DFT results

the reaction Rh(PF3)* → Rh* + PF3* on Rh(111) precovered with 3.0 PF3 per nm², 1.01 nm² cell
functional: harmonic transition-state theory on RPBE//rev-vdW-DF2
remark: the layer rearranges into a higher form than its reference, and a lower one may exist; no saddle, and the path may rise further
log10(k1/s⁻¹), forward step, T = 200 °C: 3.6
log10(k1/s⁻¹), forward step, T = 300 °C: 5.0
log10(k1/s⁻¹), forward step, T = 400 °C: 6.1
log10 kb (s⁻¹ per site, unit coverages) at 300 °C: 5.2

gas-phase dissociative ionization e⁻ + Zr(OMe)3(SMe) → Zr(OMe)3 + SMe⁺ + 2 e⁻
functional: B2GP-PLYP-D3(BJ)//ωB97X-D3(BJ)
remark: not checked against measurements
0 K thermochemical threshold energy: 12.84 eV

In2O3 in the amorphous phase, O atom (bonded to 3 In; 3.22 Å from the defect) at interstitial H (charge -1; as a hydroxyl; nearest metals In at 2.7 Å, In at 2.8 Å, In at 2.9 Å, In at 3.0 Å and In at 3.1 Å)
functional: DFT (r2SCAN)
remark: such values missed their lab check; a learned potential made the glass; it may ionize in a larger cell; metals trap two of the electrons, and in HSE06 such forms are almost never as stable as charge +1
¹⁷O C_Q: 4.62 MHz
EFG asymmetry parameter η: 0.67

Ga2MgSc2 (space group P4/mbm), after r2SCAN structural relaxation
functional: HSE06 + Boltzmann transport with a constant mean free path
remark: not checked against measurements
orbital MR (B ⊥ I, Bλ = 100 T nm, three-axis average): 2.1 %
orbital MR (B ⊥ I, Bλ = 1000 T nm, three-axis average): 42 %
three-axis-averaged longitudinal orbital magnetoresistance at Bλ = 100 T·nm: 1.1 %
three-axis-averaged longitudinal orbital magnetoresistance at Bλ = 1000 T·nm: 20 %

polar orthorhombic (Pca21) HfO2 with Y on 6.25% of the cation sites and compensating vacancies on 1.56% of the O sites, (111) thin film under +3% biaxial strain, one quasirandom Hf30Y2O63 supercell
functional: r²SCAN+rVV10
remark: not checked against measurements
unit-cell parameter a: 5.311 angstrom
cell parameter b: 5.104 angstrom
c lattice parameter: 5.118 angstrom

Si(001)-(2×1)-H surface with the in-plane lattice strained +3.0% from its unstrained value, reaction H* + H* → H2(g) (recombinative desorption) with one atom from each of two neighbouring top atoms that aren't dimerised (SiH-H and SiH-H), surface cell area 2.51 nm²
functional: r²SCAN+rVV10
remark: not checked against measurements
reaction energy to the separated products: 0.27 eV
surface reaction energy excluding product desorption: 0.26 eV
E_des of the gaseous product: 0.01 eV

Sn_3 on single-layer WSe2, most stable isomer lying flat on the surface
functional: r²SCAN+rVV10
shortest intracluster Sn–Sn distance: 3.01 angstrom
nearest-neighbor distance to a surface Se atom: 2.73 angstrom
net Bader charge of the cluster: 0.30 e
total Hirshfeld spin moment of the cluster: 0.0 Bohr magnetons
cluster/support interaction energy with the isolated cluster kept at its adsorbed geometry (positive for attraction): 1.07 eV

the first transition state in the aqueous cleavage of the Si-O bond of Si(OSiH3)2F-OSiH3 (a cluster model of SiO2) by water (helped by HF), 3 further explicit waters, etchant at 1 mol/L, associative path; at this point: Si-O forms
functional: ωB97M-V/SMD//B3LYP-D4
WBI of the Si–O bond to the leaving group: 0.69
net atomic charge of the silicon centre from intrinsic atomic orbitals: 1.95 e
IAO charge on the leaving O: -1.00 e
Si-O WBO (bond being formed): 0.21

polar orthorhombic (Pca21) Hf0.5Zr0.5O2 with Lu on 6.25% of the cation sites and Ta on 6.25% of the cation sites, stress-free, one quasi-random Hf14Zr14Lu2Ta2O64 cell
functional: HSE06 on r²SCAN+rVV10 geometries
remark: not checked against measurements
calculated energy band gap (counting any defect levels): 5.3 eV

amorphous indium gallium zinc oxide with an atomic ratio of In:Ga:Zn = 4:2:3, H atom (neighbours In at 1.89 Å (which has 4 O), In at 1.90 Å (5 O); nearest O at 2.60 and 2.81 Å) at an O vacancy holding one H (charge +1; as H on metal; the missing O was bonded to 3 In and 1 Zn; nearest metals In at 2.1 Å, In at 2.3 Å, Zn at 2.4 Å, In at 2.7 Å and Zn at 3.1 Å)
functional: LAK on r²SCAN geometries
remark: such values missed their lab check, which had only other elements; a learned potential made the glass
²H NMR quadrupolar coupling parameter C_Q: 0.071 MHz
EFG asymmetry parameter η: 0.09

cuprite (Cu2O), substitutional Er impurity at the Cu site
functional: DFT (r2SCAN)
number of unpaired electrons outside 4f shells in charge state +2: 0.0
number of unpaired electrons outside 4f shells in charge state +1: 1
number of unpaired electrons outside 4f shells in charge state 0: 0.0

Si2H6 adsorbed on NiSi(111) exposing both Ni and Si atoms
functional: RPBE//rev-vdW-DF2
remark: the same calculation in rev-vdW-DF2 missed its lab check; some starts fell apart, so it may be short-lived
E_ads (negative if bound): 0.38 eV
ΔEf [SiH4(g)/H2(g) reference]: 0.50 eV

an isolated pair of neutral H and Se atoms, lowest electronic state found, spin-unrestricted
functional: scalar-relativistic r²SCAN
⟨S^2⟩ at 0.05 Å separation: 0.75
⟨S^2⟩ at 0.07 Å separation: 0.75
⟨S^2⟩ at 0.1 Å separation: 0.75
⟨S^2⟩ at 0.125 Å separation: 0.75
⟨S^2⟩ at 0.15 Å separation: 0.75
⟨S^2⟩ at 0.2 Å separation: 0.75

the reaction CH2C(C)NCHC* + O* → CHC(C)NCHC* + OH* on Ni(111)
functional: r²SCAN+rVV10//rev-vdW-DF2
remark: not checked against measurements
reaction energy E_rxn, non-interacting separate adsorbates: 0.22 eV

interstitial oxygen in a monoclinic HfO2(010) stack between Pt(111) electrodes, embedded 2.9 Å in the electrode at interface 1, 9.4×10¹³ cm⁻²
functional: hybrid DFT (HSE06)
remark: one site in one model; its own relaxation would lower it; run without spin; not checked against measurements
E_f at the electrode's EF (O2 molecule reference): 1.16 eV

zinc blende GaP (space group F-43m), P self-interstitial, charge +1, Cs symmetry, local vibrational mode: the highest of 6 found about its light atoms
functional: HSE06 at r²SCAN's lattice
remark: further local modes may be missing
harmonic vibrational frequency (64-site supercell, single k-point): 501 cm⁻¹

amorphous Al2O3 with 7.2 OH per nm², reaction Mo(cht)(CO)3 → Mo(cht)(CO)2* + CO (Mo(cht)(CO)3 = tricarbonyl(cycloheptatriene)molybdenum) at a full inhibitor layer of ethanol (bound by EtOH + OH* → C2H5O* + H2O; 5.4 per nm²), less one molecule per cell,, 1.11 nm² cell
functional: r²SCAN+rVV10
remark: not checked against measurements; a spectator ligand has slipped on or left its metal; one patch of a glass that a learned potential made; the separated products may be too high; the slab has a lower form
overall energy change of reaction from isolated reactants to isolated products: 1.65 eV

polar Pca2₁ phase of HfO2 with 6.25 cat.% Nb and N on 3.12% of anion sites, cell relaxed to zero stress, single Hf30Nb2O62N2 SQS, all units switched together through Pbcm, oxygen penetrating the cation planes
functional: DFT-PBEsol
remark: the same calculation in r2SCAN+rVV10 missed its lab check; real films switch at far lower fields
Ec (intrinsic, max. path slope, forward): 17.7 MV/cm
Ec,int from the path's maximum slope, backward direction: 17.7 MV/cm

Sr(Hf) substitutional point defect at the 180° domain wall with (010) wall plane in FE orthorhombic Pca2_1 HfO2, tetragonal order parameter of equal sign on both sides, polar layers in registry, charge q = -2, defect at (0, 0, 0) referred to the nonpolar parent cell, 53 Å² of wall per defect, wall moves by O shifting within its tetrahedral cation cage
functional: HSE06 on r²SCAN+rVV10 geometries
remark: not checked against measurements; the wall slides freely from some places; uncorrected for its images' field, which can attract the wall
largest overall uphill energy for the domain wall to get past the defect, easier of the two directions: 0.437 eV
overall DW propagation barrier across the defect site (harder direction): 0.440 eV

ordered Hf0.5Zr0.5O2 (space group Pc), substitutional N impurity at the O site neighboring an O vacancy defect, polar orthorhombic structure, (001) planes alternately occupied by hafnium and zirconium, -1 charge state, first oxygen site having 2 Hf neighbors at 2.12–2.24 Å and 2 Zr at 2.15–2.26 Å, the second having 2 Hf at 2.13–2.25 Å and 2 Zr at 2.13–2.26 Å
functional: DFT (r2SCAN)
Bader effective charge of an individual Hf atom at a distance of 1.7 Å from the defect center: 2.36 e
Bader effective charge of an individual Hf atom at a distance of 1.8 Å from the defect center: 2.42 e
Bader effective charge of an individual O atom at a distance of 2.7 Å from the defect center: -1.32 e
Bader effective charge of an individual O atom at a distance of 2.8 Å from the defect center: -1.36 e
Bader effective charge of an individual O atom at a distance of 2.9 Å from the defect center: -1.34 e
average net Bader charge of 2 oxygen atoms at a distance of 3.0 Å from the defect centre: -1.35 e

the gas-phase dissociation InCl(NMe2) → InCl + NMe2
functional: CCSD(T)//ωB97X-D3(BJ)
remark: not checked against measurements
energy required to break the bond at T = 0 K: 0.49 eV

the gas-phase dissociative electron attachment e⁻ + Bi(OMe)2 → Bi(OMe)⁻ + OCH3
functional: ωB97M-V//ωB97X-D3(BJ)
remark: not checked against measurements
0 K thermochemical threshold energy: 0.85 eV

reaction Ru(Cp)* + O* → Ru(cyclo[CCHCHCHCH])* + OH* on Ru(0001)
functional: harmonic transition-state theory on rev-vdW-DF2
remark: this method missed its lab check on barriers
log10 of the forward rate constant in s⁻¹ at 200 °C, per site at unit coverages: -5.8
log10 of the forward rate constant in s⁻¹ at 300 °C, per site at unit coverages: -2.7
log10 of the forward rate constant in s⁻¹ at 400 °C, per site at unit coverages: -0.5
log10 kb (s⁻¹ per site, unit coverages) at 300 °C: 2.4

GeNiPt2 (space group Fmmm), relaxed using the r2SCAN functional, a the shortest axis and c the longest
functional: hybrid DFT (HSE06)
specific Sharvin conductance, (111) plane: 0.155 ×10¹⁵ S/m²

Co at the Σ5 [001] symmetric tilt grain boundary with (310) boundary plane in fcc Cu, dopant on Cu site, 2.47 dopant atoms/nm²
functional: LDA + Landauer transport
remark: the same calculation in r2SCAN missed its lab check on pure metals' clean boundaries; the functionals differ widely on the added resistance; what a magnetic solute adds depends strongly on the functional; may not be converged
increase in resistance-area product over the clean boundary: 0.187 fΩ m²
AR: 0.336 fΩ m²
mean electron reflection probability: 27.8 %
Landauer conductance per unit cross-sectional area: 0.8286 ×10¹⁵ S/m²

reaction Ir(acac)3(g) + 3/2 SiH4(g) → Ir(s) + 3/2 SiH3OC(CH3)(CHC(CH3)(O))(g) + 3/2 Hacac(g), Hacac: acetylacetone (enol), acac: acetylacetonate
functional: ωB97M(2) with measured sublimation enthalpies
remark: the same calculation in ωB97M-V missed its lab check
change in enthalpy on reaction, ΔH, at 298 K: -0.77 eV

gas-phase reaction Hf(NMe2)3(OiPr) → Hf(NMe2)2(OiPr) + NMe2
functional: r²SCAN-D4//PBE0-D3(BJ)
remark: not checked against measurements
ΔH_diss(298 K) of the bond: 362.5 kJ/mol

polar orthorhombic (Pca21) ZrO2 with Ba on 6.25% of the cation sites and compensating vacancies on 3.12% of the O sites, (001) thin film under 0% biaxial strain, one quasirandom Zr30Ba2O62 supercell
functional: DFT (r2SCAN)
remark: not checked against measurements
tr(ε^S)/3 (static, relative): 27.1
out-of-plane static dielectric constant at fixed strain: 30.5
direction-averaged optical permittivity: 4.95
static dielectric constant along the long a axis at fixed strain: 23.8
static dielectric tensor component ε22 at constant strain: 27.0
low-frequency dielectric constant along [001], the polar axis, at constant strain: 30.5

MFM capacitor at 0 V (ferroelectric: tetragonal P4mm PbTiO3 (001), both electrodes: Pt (001)), 17 cation planes thick, ending in PbO, fcc Pt strained to fit the film, abrupt single-domain model, with La in place of all the outermost cations at its top interface, polarized away from the top interface, planes counted from the interface that the polarization points away from
functional: r²SCAN+rVV10
remark: not checked against measurements
polar cation–anion offset (out of plane, cation plane no. 1): 0.22 angstrom
polar cation–anion offset (out of plane, cation plane no. 2): 0.29 angstrom
polar cation–anion offset (out of plane, cation plane no. 3): 0.43 angstrom
polar cation–anion offset (out of plane, cation plane no. 4): 0.30 angstrom
polar cation–anion offset (out of plane, cation plane no. 5): 0.41 angstrom
polar cation–anion offset (out of plane, cation plane no. 6): 0.30 angstrom

gaseous In(vinyl), name: vinylindium
functional: binary-encounter-Bethe (BEB) theory on Hartree-Fock orbitals with an ωB97M-V threshold
remark: not checked against measurements
Maxwellian electron-impact ionization rate coefficient at Te = 2 eV: 8.4e-16 m³/s
Maxwellian electron-impact ionization rate coefficient at Te = 3 eV: 4.6e-15 m³/s
Maxwellian electron-impact ionization rate coefficient at Te = 5 eV: 2.1e-14 m³/s
Maxwellian electron-impact ionization rate coefficient at Te = 10 eV: 8.4e-14 m³/s

conversion of one Mo(CH2CHCHCH2)3(g) with 3 CH3CH2OH(g) to Mo(s), releasing 3 CH3CHO(g) and 6 C2H4(g)
functional: r²SCAN+rVV10//rev-vdW-DF2
remark: this method missed its lab check, putting depositions too far uphill
ΔE_elec of reaction: 3.31 eV
reaction free energy at 200 °C with each gas at 1 bar: -1.43 eV
reaction free energy at 300 °C with each gas at 1 bar: -2.31 eV
reaction free energy at 400 °C with each gas at 1 bar: -3.17 eV

Al (space group Fm-3m), free-standing 0.69 nm thick (111) film, 3 atomic layers, with 7.3 N atoms/nm² adsorbed in an ordered layer on the top face, 300 K, current along [10-1]
functional: PBEsol on rescaled r²SCAN geometries
remark: not checked against measurements
ballistic-limit G/W: 7.65 G₀/nm
Sharvin conductance per unit area: 0.852 ×10¹⁵ S/m²
conductance per unit cross section relative to bulk in the ballistic limit: 0.585
(σ/τ)/(σ/τ)_bulk at equal constant τ: 0.374
ballistic conductance relative to the clean film along the same crystal direction: 0.692